DFT results

amorphous ternary oxide containing gallium and zinc in a mole ratio of 1 to 2, O atom (bonded to 3 Zn at 1.85 to 1.89 Å), defect-free, quenched sample 7 / HSE06 on r2SCAN geometries (remark: such values missed their lab check; a learned potential made the glass) / ¹⁷O quadrupolar coupling constant C_Q 4.01 MHz
amorphous InGaZnO_x (In/Ga/Zn molar ratio 1/3/6), O atom (neighbours Ga at 1.81 Å (which has 3 O), Ga at 1.88 Å (4 O), Zn at 1.98 Å (4 O); 2.61 Å from the defect) at an O vacancy holding two H (charge 0; as two H on metals; the missing O was bonded to 2 Ga and 1 Zn; nearest metals Ga at 1.8 Å, Ga at 1.9 Å, Zn at 2.5 Å, Ga at 2.6 Å and Zn at 3.2 Å) / r2SCAN meta-GGA (remark: such values missed their lab check; a learned potential made the glass) / ¹⁷O quadrupolar coupling constant C_Q 5.04 MHz / quadrupolar asymmetry parameter η_Q 0.33
amorphous InGaZnO_x (In/Ga/Zn molar ratio 2/1/3), O atom (bonded to 2 In and 1 Zn; 3.97 Å from the defect) at an O vacancy holding one H (charge +1; as H on metal; the missing O was bonded to 1 In, 1 Ga and 1 Zn; nearest metals Zn at 1.9 Å, In at 2.2 Å, In at 3.0 Å, Zn at 3.1 Å and Zn at 3.1 Å) / LAK on r2SCAN geometries (remark: such values missed their lab check; a learned potential made the glass; includes a lasting rearrangement of the glass) / ¹⁷O quadrupolar coupling constant C_Q 4.17 MHz
amorphous ternary oxide containing gallium and zinc in a mole ratio of 1 to 1, O atom (bonded to 3 Ga and 1 Zn; to 2 Ga and 1 Zn without the defect; 2.54 Å from the defect) at an O vacancy with one H 2.8 Å away (charge -1; as H on metal; the missing O was bonded to 2 Ga and 1 Zn; the metals nearest to the vacant site are Ga at 1.5 Å, Zn at 1.9 Å, Ga at 2.1 Å, Zn at 3.3 Å and Ga at 3.4 Å) / r2SCAN meta-GGA (remark: such values missed their lab check; a learned potential made the glass; metals trap two of the electrons; the sign means little, as η is near 1) / ¹⁷O quadrupolar coupling constant C_Q 3.64 MHz / quadrupolar asymmetry parameter η_Q 0.92